First-principles data

Formula	System	Theory	Minimum Ru-Ru interatomic distance in the cluster [Å]	Closest contact with a surface O atom [Å]	Cluster charge by Bader (QTAIM) partitioning [e]	ms of the cluster (Hirshfeld, net) [Bohr magnetons]	Adhesion energy of the cluster to the support, without cluster relaxation energy (positive = attractive) [eV]
Ru_6 cluster on the hydroxylated (-111) surface of monoclinic HfO2 with 2.3 nm⁻² terminal OH and 2.3 nm⁻² bridging OH	lowest-energy 3D or upright configuration	r2SCAN+rVV10	2.26	2.10	0.27	3.8	6.25